With r2SCAN+rVV10, we obtain for a (130)-oriented AgHBrF surface (Cmc21) a surface energy of 0.23 J/m².